DFT results

We ran DFT-PBE on a sheet of MoSeTe (remark: doubtful) and found that its EA is 4.2 eV.

When Al2GaP3(100) in I-4m2 (5.8 Å thin film) is calculated with DFT-PBEsol, the EA is 5.2 eV.

When Al2Ga3P5(11-20) in R3m (5.8 Å thin film) is calculated with WC, the EA is 5.0 eV.

We ran DFT-PBE on the (010) surface of Ge3Si in Imm2 (19.6 Å film, hydrogen-capped) and found that its EA is 3.9 eV.

We ran DFT-PBEsol on Ge2N2O(010) in Cmc21 (5.8 Å thin film) and found that its EA is 5.1 eV.

We ran rVV10 on a 2D form of Ge2SSe in P21/m (number of layers: 2) and found that its EA is 3.7 eV.

We ran DFT-PBEsol on the (11-20) surface of Sn3SSeTe in P3m1 (4.2 Å film) and found that its EA is 3.7 eV.

When the (010) surface of Ga2Al2P3As in Cm (3.9 Å film) is calculated with DFT-r2SCAN, the EA is 3.6 eV.

We ran DFT-r2SCAN on a (311) slab of strontiofluorite (F2Sr) (10.4 Å thin film) and found that its EA is 1.0 eV.

We ran DFT-PBEsol on a 2D form of BiSbTe3 (with +0.8% equibiaxial strain applied in the sheet plane) and found that its EA is 4.5 eV.

When AlAsBN(11-20) in R3m (6.5 Å thin film) is calculated with DFT-PBEsol, the EA is 3.9 eV.

When GaInSe4Tl2(110) in P2/m (17.0 Å thin film) is calculated with DFT-PBE, the EA is 4.4 eV.

We ran PBE+D3(BJ) on a 2D form of Bi4S3Te3 in C2/m (number of layers: 2) and found that its EA is 5.0 eV.

We ran DFT-r2SCAN on the (100) surface of In3Ga2AlP6 in C2 (6.0 Å film) and found that its EA is 4.7 eV.

We ran PBE0@PBE on Al2GeO7Si(010) in Cm (7.8 Å thin film) and found that its EA is 3.5 eV.

When a thin film exposing the (110) face of BaCl2 (thickness ≈ 10 Å, Sr substituted for the outermost Ba) is calculated with HSE06@PBE, the EA is 1.6 eV.

As measured, O2Zr (phase not stated) has an electron affinity of 2.4 eV. We ran HSE06@PBE on monoclinic O2Zr(001) (7.8 Å thin film) and found that its EA is 2.6 eV.

We ran DFT-PBEsol on AuNaSe(11-20) in P63/mmc (4.4 Å thin film) and found that its EA is 3.1 eV.

When the (10-10) surface of SiGe in P63mc (6.8 Å film, hydrogen-capped) is calculated with DFT-PBE, the EA is 3.5 eV.

We ran DFT-HSE06 on a 2D form of Sb2SnTe4 in R-3m (number of layers: 2) and found that its EA is 4.4 eV.

We ran PBE+U+D3 on CuLaOSe(100) in P4/nmm (4.0 Å thin film) and found that its EA is 2.6 eV.

We ran DFT-PBEsol on Al2AsP(11-20) in P3m1 (9.9 Å thin film) and found that its EA is 4.0 eV.

We ran PBEsol+D3 on Al2CaSi2(11-20) in P-3m1 (4.2 Å thin film) and found that its EA is 3.7 eV.

When Al2As5BIn2(010) in Cm (7.9 Å thin film) is calculated with DFT-PBEsol, the EA is 4.3 eV.

When a sheet of GeSb2S2Te2 in R3m (1 layer) is calculated with optB88-vdW (remark: doubtful), the EA is 5.2 eV.

Experimentally, CdS (P63mc) has an electron affinity of 4.5 eV (n-type). When the (110) surface of zinc-blende CdS in F-43m (6.3 Å film) is calculated with PBE+D3(BJ), the EA is 4.2 eV.

We ran DFT-PBEsol on 2H-CSi(11-20) (H-terminated 12.3 Å slab) and found that its EA is 2.5 eV.

When a sheet of WSSe in Imm2 (2 layers) is calculated with DFT-PBE, the EA is 3.8 eV.

When the (001) surface of NaMgF3 in Pnma (10.7 Å film) is calculated with DFT (LDA), the EA is 2.6 eV.

We ran HSE06@PBE on AlO2Rb(100) in Pna21 (8.5 Å thin film) and found that its EA is 0.7 eV.

We ran PBE+D3 on S2SeZn3(010) in Cc (17.2 Å thin film) and found that its EA is 3.5 eV.

When Al4As5Ga(010) in Imm2 (10.1 Å thin film) is calculated with HSE06@PBE, the EA is 4.2 eV.